Simulation summary

With rigid-ion Morse (force field), we obtain for monoclinic ZrGeSi2O8 (space group C2, monoclinic) a shear modulus (Hill average) of 12.40 GPa, a Young's modulus (Hill average) of 16.70 GPa, a Poisson's ratio (Hill average) of -0.327, a longitudinal speed of sound in a polycrystal of 2.580 km/s, a transverse speed of sound in a polycrystal of 2.037 km/s and an elastic Debye temperature of 255.4 K.
Calculations on hexagonal GdYTe2 (space group P-6m2, hexagonal) with SevenNet-l3i5 (machine-learned potential) yield a shear modulus (Hill average) of 24.65 GPa, a Young's modulus (Hill average) of 64.88 GPa, an elastic constant C11 of 74.71 GPa, an elastic constant C12 of 39.75 GPa, an elastic constant C13 of 50.49 GPa and an elastic constant C33 of 118.7 GPa.
With GGA-PBEsol, we obtain for alpha-Ge a shear modulus (Hill average) of 47.89 GPa, a Young's modulus (Hill average) of 116.3 GPa, an elastic constant C11 of 115.0 GPa, an elastic constant C12 of 44.22 GPa, an elastic constant C44 of 58.65 GPa and a Poisson's ratio (Hill average) of 0.214. In the lab, it shows a shear modulus of 54.8 GPa, a Young's modulus of 132 GPa, a C11 of 128.4 GPa (single crystal), a C12 of 48.23 GPa (single crystal, 298 K), a C44 of 68 GPa (diamond, 300 K) and a Poisson's ratio of 0.26 (296 K).
With MACE-MPA-0 (machine-learned potential), we obtain for tetragonal Hg2SnSe2Te (space group I4/mmm, tetragonal) a shear modulus (Hill average) of 16.82 GPa, a Young's modulus (Hill average) of 45.34 GPa, an elastic constant C11 of 66.31 GPa, an elastic constant C12 of 38.77 GPa, an elastic constant C13 of 38.89 GPa and an elastic constant C33 of 82.77 GPa.
With SevenNet-l3i5 (machine-learned potential), we obtain for orthorhombic Co2Ni3Si10 (space group Immm, orthorhombic) a shear modulus (Hill average) of 31.57 GPa, a Young's modulus (Hill average) of 89.32 GPa, a Poisson's ratio (Hill average) of 0.415, a longitudinal speed of sound in a polycrystal of 6.665 km/s, a transverse speed of sound in a polycrystal of 2.542 km/s and an elastic Debye temperature of 364.9 K.
Calculations on monoclinic CdFeSSe (space group Cm, monoclinic) with SevenNet-l3i5 (machine-learned potential) (remark: doubtful) yield a shear modulus (Hill average) of 11.47 GPa, a Young's modulus (Hill average) of 32.23 GPa, a highest zone-centre vibration of the computed cell of 280.6 cm⁻¹, a Poisson's ratio (Hill average) of 0.405, a longitudinal speed of sound in a polycrystal of 3.907 km/s and a transverse speed of sound in a polycrystal of 1.563 km/s.
With SevenNet-l3i5 (machine-learned potential), we obtain for tetragonal GaAl2F9 (space group P4/mmm, tetragonal) a shear modulus (Hill average) of 69.38 GPa, a Young's modulus (Hill average) of 174.4 GPa, an elastic constant C11 of 281.1 GPa, an elastic constant C12 of 39.51 GPa, an elastic constant C13 of 38.43 GPa and an elastic constant C33 of 281.9 GPa.
Calculations on 1T-PtS2 (space group P-3m1, trigonal) (cell parameters taken from PtSe2) with optB88-vdW yield a shear modulus (Hill average) of 22.00 GPa, a Young's modulus (Hill average) of 47.97 GPa, an elastic constant C11 of 136.3 GPa, an elastic constant C12 of 16.77 GPa and an elastic constant C13 of 1.69 GPa.
Calculations on tetragonal In2AlP2As (space group I-4m2, tetragonal) with MACE-MPA-0 (machine-learned potential) yield a shear modulus (Hill average) of 30.49 GPa, a Young's modulus (Hill average) of 80.12 GPa, an elastic constant C11 of 122.7 GPa, an elastic constant C12 of 33.19 GPa, an elastic constant C13 of 58.38 GPa and an elastic constant C33 of 100.1 GPa.
Calculations on orthorhombic Ca3GeS (space group Pnma, orthorhombic) with MACE-MPA-0 (machine-learned potential) yield a shear modulus (Hill average) of 19.33 GPa, a Young's modulus (Hill average) of 49.85 GPa, an energy relative to the Imma structure of -59.69 meV/atom, a Poisson's ratio (Hill average) of 0.290, a longitudinal speed of sound in a polycrystal of 4.978 km/s and a transverse speed of sound in a polycrystal of 2.709 km/s.
With PET-OMat-S (machine-learned potential), we obtain for trigonal Co7Ir3 (space group P3m1, trigonal) a shear modulus (Hill average) of 111.4 GPa, a Young's modulus (Hill average) of 281.0 GPa, an elastic constant C11 of 376.5 GPa, an elastic constant C12 of 125.1 GPa, an elastic constant C13 of 104.5 GPa and an elastic constant C33 of 349.4 GPa.
Calculations on trigonal InAlN2 (space group P3m1, trigonal) with DFT-LDA yield a shear modulus (Hill average) of 75.53 GPa, a Young's modulus (Hill average) of 197.6 GPa, an elastic constant C11 of 273.9 GPa, an elastic constant C12 of 116.6 GPa and an elastic constant C13 of 109.3 GPa.
Calculations on orthorhombic Ti2NbVSi8 (space group C222, orthorhombic) with PET-MAD-S 1.6 (machine-learned potential) yield a shear modulus (Hill average) of 128.2 GPa, a Young's modulus (Hill average) of 298.5 GPa, a Poisson's ratio (Hill average) of 0.164, a longitudinal speed of sound in a polycrystal of 8.234 km/s, a transverse speed of sound in a polycrystal of 5.219 km/s and an elastic Debye temperature of 715.1 K.
Calculations on cinnabar (HgS) (space group P3_221, trigonal) with PET-MAD-S 1.6+D3(BJ) (machine-learned potential) yield a shear modulus (Hill average) of 13.85 GPa, a Young's modulus (Hill average) of 35.52 GPa, an elastic constant C11 of 42.65 GPa, an elastic constant C12 of 13.53 GPa, an elastic constant C13 of 20.77 GPa and an elastic constant C33 of 53.74 GPa. Experimentally, it has a C11 of 35.36 GPa (cinnabar, single crystal), a C12 of 7.02 GPa (α (cinnabar), single crystal, constant electric field), a C13 of 8.66 GPa (α (cinnabar), single crystal, constant electric field) and a C33 of 48.6 GPa (α, 300 K).
With MACE-MPA-0 (machine-learned potential), we obtain for In3Al4P4As3 (space group R3m) a shear modulus (Hill average) of 31.78 GPa, a Young's modulus (Hill average) of 83.61 GPa, an elastic constant C11 of 128.3 GPa, an elastic constant C12 of 55.03 GPa, an elastic constant C13 of 43.74 GPa and an elastic constant C33 of 137.8 GPa.
With PET-OMat-S (machine-learned potential), we obtain for tetragonal PbZnSSe (space group P4/mmm, tetragonal) a shear modulus (Hill average) of 27.46 GPa, a Young's modulus (Hill average) of 70.69 GPa, an elastic constant C11 of 96.96 GPa, an elastic constant C12 of 50.88 GPa, an elastic constant C13 of 25.50 GPa and an elastic constant C33 of 101.8 GPa.
Calculations on monoclinic Ga2AlPAs2 (space group Cm, monoclinic) with PET-OMAD-S (machine-learned potential) yield a shear modulus (Hill average) of 38.14 GPa and a Young's modulus (Hill average) of 96.79 GPa.
With MACE-MPA-0 (machine-learned potential), we obtain for CsCaClI2 (space group P4/mmm) a shear modulus (Hill average) of 8.99 GPa, a Young's modulus (Hill average) of 23.00 GPa, an elastic constant C11 of 33.81 GPa, an elastic constant C12 of 6.61 GPa, an elastic constant C13 of 8.02 GPa and an elastic constant C33 of 45.31 GPa.
Calculations on CdI2-type VCl2 with DFT-LDA (remark: not the ground state) yield a shear modulus (Hill average) of 19.61 GPa, a Young's modulus (Hill average) of 49.95 GPa, an elastic constant C11 of 98.52 GPa, an elastic constant C12 of 29.61 GPa, an elastic constant C13 of 18.90 GPa and an elastic constant C33 of 38.10 GPa.
Calculations on monoclinic PdNi3Ge4 (space group Pm, monoclinic) with PET-OMat-S (machine-learned potential) yield a shear modulus (Hill average) of 48.38 GPa, a Young's modulus (Hill average) of 129.0 GPa, a Poisson's ratio (Hill average) of 0.334, a longitudinal speed of sound in a polycrystal of 4.845 km/s, a transverse speed of sound in a polycrystal of 2.421 km/s and an elastic Debye temperature of 332.3 K.
With PET-OMat-S+D3(BJ) (machine-learned potential), we obtain for trigonal Sn3S5Se (space group P3m1, trigonal) a shear modulus (Hill average) of 18.77 GPa, a Young's modulus (Hill average) of 48.16 GPa, an elastic constant C11 of 124.6 GPa, an elastic constant C12 of 37.87 GPa, an elastic constant C13 of 18.69 GPa and an elastic constant C33 of 27.72 GPa.
Calculations on orthorhombic Pb2SnSe4 (space group Ama2, orthorhombic) with MACE-MPA-0 (machine-learned potential) yield a shear modulus (Hill average) of 9.84 GPa, a Young's modulus (Hill average) of 25.83 GPa, a Poisson's ratio (Hill average) of 0.313, a longitudinal speed of sound in a polycrystal of 2.360 km/s, a transverse speed of sound in a polycrystal of 1.232 km/s and an elastic Debye temperature of 130.5 K.
Calculations on Ga3P2As (space group I-4m2) with PET-OMAD-S (machine-learned potential) yield a shear modulus (Hill average) of 42.63 GPa, a Young's modulus (Hill average) of 107.1 GPa, an elastic constant C11 of 138.0 GPa, an elastic constant C12 of 27.46 GPa, an elastic constant C13 of 54.22 GPa and an elastic constant C33 of 110.9 GPa.
With SevenNet-0 (machine-learned potential), we obtain for orthorhombic RuIrPtNi (space group Pmmm, orthorhombic) a shear modulus (Hill average) of 71.65 GPa, a Young's modulus (Hill average) of 198.1 GPa, a Poisson's ratio (Hill average) of 0.383, a longitudinal speed of sound in a polycrystal of 4.789 km/s, a transverse speed of sound in a polycrystal of 2.087 km/s and an elastic Debye temperature of 292.5 K.